Simulation summary

HSE06 hybrid DFT gives neutral antisite Cd on the Hg sublattice (site 2 of 2) in Cd$_{2}$HgSe$_{3}$ [R3] (relative to the pure elements, supercell of 24 atoms) (remark: doubtful: it includes the strain energy of another functional's geometry) a formation energy of -0.91 eV.

vdW-DF-C09 gives substitutional Al on the In site in Cu$_{2}$InGaTe$_{4}$ [I$\bar{4}$2m] (1/4 substitution) a theoretical gap between filled and empty levels of 0.000 eV.

r2SCAN meta-GGA predicts that a (10$\bar{1}$1)-oriented film of Fe$_{4}$Ni (~8 Å thick ({733} of the parent cubic lattice)) has a density of states within about 0.2 eV of the Fermi level of 0.793 states/eV per atom, a spin polarisation near the Fermi level of -61.26 % and a largest spin moment on one atom of 3.107 μB.

HSE12s predicts that a (11$\bar{2}$0)-oriented surface of KCuTe [P6$_{3}$/mmc] (slab thickness = 8.8 Å) has an ionization energy of 4.76 eV.

MS-PBEl predicts that a (0001)-oriented surface of ordered W$_{0.6}$Mo$_{0.4}$ [R$\bar{3}$m] (slab thickness = 4.5 Å) has a work function of 3.87 eV.

vdW-DF3-opt1 gives substitutional Au on the Ag site in Sc$_{4}$Ag$_{2}$CuAl [R$\bar{3}$m] (1/8 substitution) a density of states within about 0.4 eV of the Fermi level of 0.888 states/eV per atom.

GGA-PBEsol gives neutral antisite Nb on the Pt sublattice (next to 12 Pt) in NbPt$_{7}$ [C2/m] (32-atom cell, Pt-rich growth conditions) a formation energy of 0.74 eV.

r2SCAN meta-GGA predicts that Co3RuNi4Si4 [Pm] has a volume of 11.1 Å³ per atom.

HSE06 hybrid DFT predicts that the neutral Mg self-interstitial in MgZn$_{7}$SSe$_{7}$ [Cm] (supercell size: 32 atoms) has a theoretical widest gap near the Fermi level of 1.353 eV and a theoretical gap between filled and empty levels of 0.915 eV.

DD-r²SCANH gives substitutional Cl on the F site (site 2 of 5) in Ag$_{3}$HfF$_{7}$ [Cm] (Cl doping level: 3.57%) a theoretical widest gap near the Fermi level of 4.982 eV and a theoretical gap between filled and empty levels of 4.982 eV.

r2SCAN meta-GGA gives the (10-10) surface of Ti2NiAl3 [P63/mmc] (8.8 Å film) a density of states within about 0.2 eV of the Fermi level of 0.574 states/eV per atom, a spin polarisation near the Fermi level of -14.93 % and a largest spin moment on one atom of 1.044 μB.

r2SCAN meta-GGA predicts that substitutional Zn on the Ga site in InGeGaTe$_{3}$ [P3m1] (1/4 substitution) (remark: doubtful) has a substitution energy of -0.04 eV.

GGA-PBEsol predicts that the (0001) surface of hexagonal LaBr3 [P63/m] (15.6 Å film) has a theoretical band gap of 3.04 eV. As measured, bulk LaBr3 (P63/m) has a band gap of 5.3 eV.

r²SCAN+rVV10 predicts that a (100)-oriented surface of W$_{4}$Mn [I4/m] (slab thickness = 6.9 Å) has a work function of 4.24 eV.

r2SCAN meta-GGA gives a (100)-oriented surface of LaNiGeN [P4/nmm] (slab thickness = 7.6 Å) a work function of 2.81 eV.

r²SCAN+D3(BJ) gives CaPdAgSi$_{2}$ [I$\bar{4}$m2] a volume of 17.8 Å³ per atom.

GGA-PBEsol gives a (110)-oriented surface of cobalt monoboride [Pnma] (slab thickness = 6.5 Å) a surface energy of 3.15 J/m².

PET-OMAD-S (machine-learned potential) predicts that substitutional Sc on the Rh site in PdRhSe$_{3}$ [R$\bar{3}$] (1/6 substitution) has a substitution energy of -2.10 eV.

GGA-PBEsol predicts that a neutral Si vacancy defect in La$_{5}$GeSi$_{2}$ [Fmmm] (relative to the pure elements, supercell of 32 atoms) has a formation energy of 2.62 eV.

GGA-PBEsol predicts that substitutional Ga on the Zn site (8-fold site) in YNiZn$_{4}$ [P$\bar{6}$m2] (Ga doping level: 8.33%) has a density of states within about 0.4 eV of the Fermi level of 0.495 states/eV per atom.

r²SCAN+D3(BJ)-ATM gives a neutral Y vacancy in Y2TiPd9 [P4/mmm] (24-atom cell) a density of states within about 0.4 eV of the Fermi level of 0.657 states/eV per atom.

SOGGA gives YNiGa$_{2}$ [Cmcm] a density of states within about 0.2 eV of the Fermi level of 0.408 states/eV per atom.

HSE06 hybrid DFT gives a (100)-oriented surface of La$_{2}$STe$_{2}$ [Cmc2$_{1}$] (slab thickness = 9.0 Å) an ionization energy of 4.84 eV.

HSE12s+SOC gives a (100)-oriented surface of Sr$_{2}$HfS$_{4}$ [Pbam] (slab thickness = 18.2 Å) an ionization energy of 5.79 eV.